DFT results

[r²SCAN] SnGaMg5 (space group P4/mmm): Drude plasma energy ħΩ_p = 4.63 eV, rms band velocity at the Fermi level = 8.23 ×10⁵ m/s, product of electrical resistivity ρ and carrier mean free path λ = 20.1 ×10⁻¹⁶ Ω m², minimum plasma energy ħω_p = 4.51 eV, highest plasma frequency ωp in any direction = 4.69 eV, best-axis ρλ = 19.3 ×10⁻¹⁶ Ω m²